Hf<sub>4</sub>AlN<sub>3</sub> (space group P6<sub>3</sub>/mmc, hexagonal) by LAK (remark: doubtful: it includes the strain energy of another functional's geometry) → formation energy -1.48 eV per atom
TiW (space group Pm-3m, cubic) by r2SCAN → formation energy 0.13 eV per atom